1. gas-phase reaction Al(CH3CH(CH2)CH3)Br2 → Al(CH3CH(CH2)CH3)Br + Br: a collision-limit estimate on PBE0-D3(BJ) with Lindemann falloff (remark: not checked against measurements) log₁₀ kub (s⁻¹), upper bound at T = 300 °C and p(N2) = 100 Pa -20.8
2. gas-phase reaction Zn(C2H5)Br → ZnBr + C2H5: a collision-limit estimate on r²SCAN-D4//PBE0-D3(BJ) with Lindemann falloff (remark: not checked against measurements) log₁₀ kub (s⁻¹), upper bound at T = 300 °C and p(N2) = 100 Pa -6.3
3. gas-phase reaction AlH2(EtCp) → AlH + cyclo[C(CH2CH3)CHCH2CHCH]: transition-state theory on ωB97M-V//PBE0-D3(BJ) with Lindemann falloff (remark: this method missed its lab check on main-group rates; a bond opens before this saddle, over an unknown barrier) log₁₀ kub (s⁻¹), upper bound at T = 300 °C and p(N2) = 100 Pa -6.3
4. gas-phase reaction tmeda → 2 CH3N(CH2)CH3, tmeda: tetramethylethylenediamine: a collision-limit estimate on CCSD(T)//PBE0-D3(BJ) with Lindemann falloff (remark: not checked against measurements) log₁₀ kub (s⁻¹), upper bound at T = 300 °C and p(N2) = 100 Pa -6.5
5. the gas-phase reaction CH3CH2CH2CH3 → CH3CH2CH2 + CH3: a collision-limit estimate on ωB97M-V//PBE0-D3(BJ) with Lindemann falloff (remark: not checked against measurements) log₁₀ kub (s⁻¹), upper bound at T = 300 °C and p(N2) = 100 Pa -14.5
6. gas-phase reaction SiI(CH3)3 → Si(CH3)3 + I: a collision-limit estimate on ωB97M-V//PBE0-D3(BJ) with Lindemann falloff (remark: not checked against measurements) log₁₀ kub (s⁻¹), upper bound at T = 300 °C and p(N2) = 100 Pa -14.0
7. gas-phase reaction CHCCCH → CHCCC + H: a collision-limit estimate on r²SCAN-D4//PBE0-D3(BJ) with Lindemann falloff (remark: not checked against measurements) log₁₀ kub (s⁻¹), upper bound at T = 300 °C and p(N2) = 100 Pa -30.2
8. gas-phase reaction Al(iPr-amd)Cl2 → AlCl2 + iPr-amd, iPr-amd: N,N'-diisopropylacetamidinate: a collision-limit estimate on ωB97M(2)//PBE0-D3(BJ) with Lindemann falloff (remark: not checked against measurements) log₁₀ kub (s⁻¹), upper bound at T = 300 °C and p(N2) = 100 Pa -28.0
9. the gas-phase reaction Ni(dmap)2 → Ni(CH3NCH2CH(CH3)O)(dmap) + CH3, dmap: 1-dimethylamino-2-propoxide: a collision-limit estimate on ωB97M-V//PBE0-D3(BJ) with Lindemann falloff (remark: not checked against measurements; a ground state's spin is unsure) log₁₀ kub (s⁻¹), upper bound at T = 300 °C and p(N2) = 100 Pa -8.2
10. gas-phase reaction HCOOH → HCO + OH: a collision-limit estimate on ωB97M(2)//PBE0-D3(BJ) with Lindemann falloff (remark: not checked against measurements) log₁₀ kub (s⁻¹), upper bound at T = 300 °C and p(N2) = 100 Pa -27.4
11. gas-phase reaction SiF3I → SiF3 + I: a collision-limit estimate on r²SCAN-D4//PBE0-D3(BJ) with Lindemann falloff (remark: not checked against measurements) log₁₀ kub (s⁻¹), upper bound at T = 300 °C and p(N2) = 100 Pa -13.6
12. the gas-phase reaction iPr-dad → CH3CH(CH3)NCHCHNCHCH3 + CH3, iPr-dad: 1,4-diisopropyl-1,4-diazabutadiene: a collision-limit estimate on ωB97M(2)//PBE0-D3(BJ) with Lindemann falloff (remark: not checked against measurements) log₁₀ kub (s⁻¹), upper bound at T = 300 °C and p(N2) = 100 Pa -8.1
13. the gas-phase reaction Al(CH3)ClF → Al(CH3)F + Cl: a collision-limit estimate on ωB97M-V//PBE0-D3(BJ) with Lindemann falloff (remark: not checked against measurements) log₁₀ kub (s⁻¹), upper bound at T = 300 °C and p(N2) = 100 Pa -29.6
14. gas-phase reaction Al(CH3CH(CH2)CH3)2(dmap) → Al(CH3CH(CH2)CH3)(dmap) + CH3CH(CH2)CH3, dmap: 1-dimethylamino-2-propoxide: a collision-limit estimate on CCSD(T)//PBE0-D3(BJ) with Lindemann falloff (remark: not checked against measurements) log₁₀ kub (s⁻¹), upper bound at T = 300 °C and p(N2) = 100 Pa -10.4
15. gas-phase reaction Al(CH2CHCH2)(CH3)2 → Al(CH2CHCH2)(CH3) + CH3: a collision-limit estimate on r²SCAN-D4//PBE0-D3(BJ) with Lindemann falloff (remark: not checked against measurements) log₁₀ kub (s⁻¹), upper bound at T = 300 °C and p(N2) = 100 Pa -9.5
16. gas-phase reaction Rh(CH2CHCH2)3 → Rh(CH2CHCH2)2 + CH2CHCH2: a collision-limit estimate on PBE0-D3(BJ) with Lindemann falloff (remark: not checked against measurements) log₁₀ kub (s⁻¹), upper bound at T = 300 °C and p(N2) = 100 Pa 1.5
17. gas-phase reaction RuOF → RuO + F: a collision-limit estimate on PBE0-D3(BJ) with Lindemann falloff (remark: not checked against measurements; a ground state's spin is unsure; spin-orbit coupling is treated only roughly; the products need a change of spin) log₁₀ kub (s⁻¹), upper bound at T = 300 °C and p(N2) = 100 Pa -29.4
18. the gas-phase reaction CH3CH2CH3 → CH3CHCH3 + H: a collision-limit estimate on ωB97M-V//PBE0-D3(BJ) with Lindemann falloff (remark: not checked against measurements) log₁₀ kub (s⁻¹), upper bound at T = 300 °C and p(N2) = 100 Pa -19.6
19. gas-phase reaction Al(CH3)ClI → AlClI + CH3: a collision-limit estimate on PBE0-D3(BJ) with Lindemann falloff (remark: not checked against measurements) log₁₀ kub (s⁻¹), upper bound at T = 300 °C and p(N2) = 100 Pa -12.6
20. gas-phase reaction TiF4 → TiF3 + F: a collision-limit estimate on r²SCAN-D4//PBE0-D3(BJ) with Lindemann falloff (remark: not checked against measurements) log₁₀ kub (s⁻¹), upper bound at T = 300 °C and p(N2) = 100 Pa -35.9
21. gas-phase reaction Al(N(CH3)2)2F → Al(N(CH3)2)F + N(CH3)2: a collision-limit estimate on ωB97M-V//PBE0-D3(BJ) with Lindemann falloff (remark: not checked against measurements) log₁₀ kub (s⁻¹), upper bound at T = 300 °C and p(N2) = 100 Pa -15.6
22. gas-phase reaction SiH2I2 → SiHI2 + H: a collision-limit estimate on ωB97M(2)//PBE0-D3(BJ) with Lindemann falloff (remark: not checked against measurements) log₁₀ kub (s⁻¹), upper bound at T = 300 °C and p(N2) = 100 Pa -18.3
23. the gas-phase reaction CHCCHCCCHCHO → CHCCHCCCHCO + H: a collision-limit estimate on ωB97M-V//PBE0-D3(BJ) with Lindemann falloff (remark: not checked against measurements) log₁₀ kub (s⁻¹), upper bound at T = 300 °C and p(N2) = 100 Pa -10.2
24. gas-phase reaction RhCp(CO)2 → RhCp(CO) + CO: a collision-limit estimate on r²SCAN-D4//PBE0-D3(BJ) with Lindemann falloff (remark: not checked against measurements; the program warned about an electronic state; a ground state's spin is unsure) log₁₀ kub (s⁻¹), upper bound at T = 300 °C and p(N2) = 100 Pa -5.0